Calculated properties

crystal & space group & functional & remark & harmonic ΔG of formation from Ti(s) + Br$_2$(g) at 200 °C and 1 bar Br$_2$ [eV atom⁻¹] & harmonic ΔG of formation from Ti(s) + Br$_2$(g) at 300 °C and 1 bar Br$_2$ [eV atom⁻¹] & harmonic ΔG of formation from Ti(s) + Br$_2$(g) at 400 °C and 1 bar Br$_2$ [eV atom⁻¹] \\
\hline
titanium(III) bromide (TiBr$_3$) & R$\bar{3}$ & rev-vdW-DF2 & not checked against measurements; has imaginary modes; open d shells are described poorly without a U & -1.182 & -1.125 & -1.068 \\